Simulation summary

harmonic transition-state theory on rev-vdW-DF2 gives the elementary step cyclo[C(CCH)CCHCHCH]* + O* -> cyclo[C(CCH)CCCHCH]* + OH* on the Ir(211) surface (remark: this method missed its lab check on barriers; the barrier may be too low, as DFT didn't follow the whole path) a 200 °C forward rate constant per site at unit coverages, log10(k/s⁻¹) of -6.1, a 300 °C forward rate constant per site at unit coverages, log10(k/s⁻¹) of -2.8, a 400 °C forward rate constant per site at unit coverages, log10(k/s⁻¹) of -0.5 and a log10 of the reverse reaction rate per site in s⁻¹ at unit coverages and 300 °C of 2.6.
harmonic transition-state theory on r²SCAN+rVV10//rev-vdW-DF2 predicts that CF₃C(O)CC(CF₃)O* dissociation to CF₂C(O)CC(CF₃)O* + F* at the (211) surface of rhodium (remark: the same calculation in rev-vdW-DF2 missed its lab check on barriers; the slab's lower magnetic state isn't used) has a log10 of the rate constant of the forward reaction in s⁻¹ at 200 °C of 2.9, a log10 of the rate constant of the forward reaction in s⁻¹ at 300 °C of 4.8, a log10 of the rate constant of the forward reaction in s⁻¹ at 400 °C of 6.1 and a log10 of the reverse reaction rate per site in s⁻¹ at unit coverages and 300 °C of -4.1.
harmonic transition-state theory on r²SCAN+rVV10//rev-vdW-DF2 gives the reaction Ti(N(CH3)2)4* → Ti(CH3NCH2)(N(CH3)2)3* + H* on Al-terminated Al3Ti(110) (remark: the same calculation in rev-vdW-DF2 missed its lab check on barriers; the barrier may be too low, as DFT didn't follow the whole path) a log10 of the rate constant of the forward reaction in s⁻¹ at 200 °C of 0.7, a log10 of the rate constant of the forward reaction in s⁻¹ at 300 °C of 3.0, a log10 of the rate constant of the forward reaction in s⁻¹ at 400 °C of 4.6, a log10 of the reverse reaction rate per site in s⁻¹ at unit coverages and 300 °C of 3.1 and a log10 of the reactive sticking coefficient at 300 °C of -6.1.
harmonic transition-state theory on rev-vdW-DF2 predicts that the reaction Mo(OH)* + H* → Mo* + H₂O* on Mo(110) (remark: this method missed its lab check on barriers; the saddle is only one stage's, and another may be higher; DFT didn't follow the whole path) has a 200 °C forward rate constant per site at unit coverages, log10(k/s⁻¹) of -1.1, a 300 °C forward rate constant per site at unit coverages, log10(k/s⁻¹) of 1.5, a 400 °C forward rate constant per site at unit coverages, log10(k/s⁻¹) of 3.3 and a log10 of the reverse reaction rate per site in s⁻¹ at unit coverages and 300 °C of 10.5.
harmonic transition-state theory on rev-vdW-DF2 gives CF₃* dissociation to CF₂* + F* at the (0001) surface of cobalt (remark: this method missed its lab check on barriers) a log10 of the rate constant of the forward reaction in s⁻¹ at 200 °C of 10.9, a log10 of the rate constant of the forward reaction in s⁻¹ at 300 °C of 11.2, a log10 of the rate constant of the forward reaction in s⁻¹ at 400 °C of 11.5 and a log10 of the reverse reaction rate per site in s⁻¹ at unit coverages and 300 °C of 5.3.
harmonic transition-state theory on optB88-vdW//rev-vdW-DF2 gives SiH₃N(C(CH₃)(NCH(CH₃)₂))(CH(CH₃)₂)* → SiH₂N(C(CH₃)(NCH(CH₃)₂))(CH(CH₃)₂)* + H* on Si-terminated CoSi₂(111) (remark: the same calculation in rev-vdW-DF2 missed its lab check on barriers) a log10 of the rate constant of the forward reaction in s⁻¹ at 200 °C of 6.3, a log10 of the rate constant of the forward reaction in s⁻¹ at 300 °C of 7.3, a log10 of the rate constant of the forward reaction in s⁻¹ at 400 °C of 8.0, a log10 of the reverse reaction rate per site in s⁻¹ at unit coverages and 300 °C of -3.2 and a log10 of the reactive sticking coefficient at 300 °C of -2.8.
harmonic transition-state theory on optB88-vdW//rev-vdW-DF2 gives the reaction AlH3(N(CH3)3)* → AlH2(N(CH3)3)* + H* on Al-terminated γ-TiAl(110) (remark: the same calculation in rev-vdW-DF2 missed its lab check on barriers) a log10 of the rate constant of the forward reaction in s⁻¹ at 200 °C of 10.7, a log10 of the rate constant of the forward reaction in s⁻¹ at 300 °C of 11.1, a log10 of the rate constant of the forward reaction in s⁻¹ at 400 °C of 11.4, a log10 of the reverse reaction rate per site in s⁻¹ at unit coverages and 300 °C of 9.0 and a log10 of the reactive sticking coefficient at 300 °C of 0.0.
harmonic transition-state theory on RPBE//rev-vdW-DF2 predicts that SiHOC(CH₃)(CHC(CH₃)(O))* → SiH* + acac* on Ru(101̄1) (acac: acetylacetonate) has a log10 of the rate constant of the forward reaction in s⁻¹ at 200 °C of 9.1, a log10 of the rate constant of the forward reaction in s⁻¹ at 300 °C of 9.7, a log10 of the rate constant of the forward reaction in s⁻¹ at 400 °C of 10.2 and a log10 of the reverse reaction rate per site in s⁻¹ at unit coverages and 300 °C of 2.6.
harmonic transition-state theory on optB88-vdW//rev-vdW-DF2 predicts that the reaction Ir(cyclo[C(CHCH3)CHCHCHCH])* → Ir* + cyclo[C(CHCH3)CHCHCHCH]* on Al/Ir-terminated IrAl(110) (remark: the same calculation in rev-vdW-DF2 missed its lab check on barriers; a much lower path may exist) has a log10 of the rate constant of the forward reaction in s⁻¹ at 200 °C of 0.1, a log10 of the rate constant of the forward reaction in s⁻¹ at 300 °C of 2.4, a log10 of the rate constant of the forward reaction in s⁻¹ at 400 °C of 4.1 and a log10 of the reverse reaction rate per site in s⁻¹ at unit coverages and 300 °C of 7.1.
harmonic transition-state theory on RPBE//rev-vdW-DF2 gives hydrogen loss from adsorbed SiH₂Cl (SiH₂Cl* → SiHCl* + H*) on the Ni/Si-terminated NiSi(010) slab with bulk axes b < a < c (remark: the barrier may be too low, as DFT didn't follow the whole path) a log10 of the rate constant of the forward reaction in s⁻¹ at 200 °C of 10.4, a log10 of the rate constant of the forward reaction in s⁻¹ at 300 °C of 10.9, a log10 of the rate constant of the forward reaction in s⁻¹ at 400 °C of 11.3 and a log10 of the reverse reaction rate per site in s⁻¹ at unit coverages and 300 °C of 5.1.
harmonic transition-state theory on optB88-vdW//rev-vdW-DF2 gives CH₃C(CH₂)NC(CH₃)NC(CH₂)CH₃* dissociation to CH₃C(CH₂)NC(CH₃)NC(CH₂)CH₂* + H* on Ni-terminated δ-Ni₂Si(100) (cell axes ordered b < a < c) (remark: the same calculation in rev-vdW-DF2 missed its lab check on barriers) a log10 of the rate constant of the forward reaction in s⁻¹ at 200 °C of 4.5, a log10 of the rate constant of the forward reaction in s⁻¹ at 300 °C of 5.9, a log10 of the rate constant of the forward reaction in s⁻¹ at 400 °C of 6.9 and a log10 of the reverse reaction rate per site in s⁻¹ at unit coverages and 300 °C of 8.0.
harmonic transition-state theory on optB88-vdW//rev-vdW-DF2 gives the reaction SiH2OH* → SiHOH* + H* on Si-terminated Mo3Si(110) (remark: the same calculation in rev-vdW-DF2 missed its lab check on barriers) a log10 of the rate constant of the forward reaction in s⁻¹ at 200 °C of 11.7, a log10 of the rate constant of the forward reaction in s⁻¹ at 300 °C of 12.0 and a log10 of the rate constant of the forward reaction in s⁻¹ at 400 °C of 12.2.
harmonic transition-state theory on r²SCAN+rVV10//rev-vdW-DF2 predicts that the reaction Ru(OH)* + H* → Ru* + H2O* on Ru/Si-terminated CsCl-type RuSi(110) (remark: the same calculation in rev-vdW-DF2 missed its lab check on barriers; the saddle is only one stage's, and another may be higher; DFT didn't follow the whole path) has a 200 °C forward rate constant per site at unit coverages, log10(k/s⁻¹) of 0.8, a 300 °C forward rate constant per site at unit coverages, log10(k/s⁻¹) of 2.8, a 400 °C forward rate constant per site at unit coverages, log10(k/s⁻¹) of 4.2 and a log10 of the reverse reaction rate per site in s⁻¹ at unit coverages and 300 °C of 6.7.
harmonic transition-state theory on r²SCAN+rVV10//rev-vdW-DF2 predicts that loss of one H atom from adsorbed SiHN(CH₃)₂ to the surface, forming SiN(CH₃)₂* and H*, on Si-terminated NiSi₂(111) (remark: the same calculation in rev-vdW-DF2 missed its lab check on barriers) has a log10 of the rate constant of the forward reaction in s⁻¹ at 200 °C of 7.7, a log10 of the rate constant of the forward reaction in s⁻¹ at 300 °C of 8.7, a log10 of the rate constant of the forward reaction in s⁻¹ at 400 °C of 9.4 and a log10 of the reverse reaction rate per site in s⁻¹ at unit coverages and 300 °C of 7.2.
harmonic transition-state theory on optB88-vdW//rev-vdW-DF2 gives the reaction Al(N(CH3)2)2(iPr-amd)* → Al(N(CH3)2)2* + iPr-amd* on Al-terminated θ-CuAl2(001) (iPr-amd: N,N'-diisopropylacetamidinate) (remark: the same calculation in rev-vdW-DF2 missed its lab check on barriers; the surface itself rearranges; a much lower path may exist; DFT didn't follow the whole path) a log10 of the rate constant of the forward reaction in s⁻¹ at 200 °C of -9.0, a log10 of the rate constant of the forward reaction in s⁻¹ at 300 °C of -5.1, a log10 of the rate constant of the forward reaction in s⁻¹ at 400 °C of -2.3, a log10 of the reverse reaction rate per site in s⁻¹ at unit coverages and 300 °C of -8.6 and a log10 of the reactive sticking coefficient at 300 °C of -7.7.
harmonic transition-state theory on RPBE//rev-vdW-DF2 predicts that the elementary step SiI₃CH₃* + * → SiI₂CH₃* + I* on tetragonal WSi₂(112) with Si termination (remark: the reactant is unbound in this method, so this means little) has a log10 of the rate constant of the forward reaction in s⁻¹ at 200 °C of 10.1, a log10 of the rate constant of the forward reaction in s⁻¹ at 300 °C of 10.6 and a log10 of the rate constant of the forward reaction in s⁻¹ at 400 °C of 11.0.